First-principles data

## Ti6PtSn2 in P-62m
MACE-MPA-0 (machine-learned potential) results
bulk modulus K: 123 GPa

## TaNiCo4 in F-43m
EAM (force field) results
bulk modulus K: 178 GPa

## HfRuI2Br4 in C2/m
rVV10 results
bulk modulus K: 17 GPa

## Ti8Al2BiSb in P-1
PET-OMAD-S (machine-learned potential) results
bulk modulus K: 111 GPa

## Cu2AlGaO4 in P-3m1, superlattice period 1 + 1
PBEsol results
bulk modulus K: 174 GPa

## In3GaN4 in Cm
r2SCAN results
bulk modulus K: 149 GPa

## LaY4Cd in P4/mmm
HSE06 results
bulk modulus K: 39 GPa

## Cr2GaB in P63/mmc
HSE06 results
bulk modulus K: 202 GPa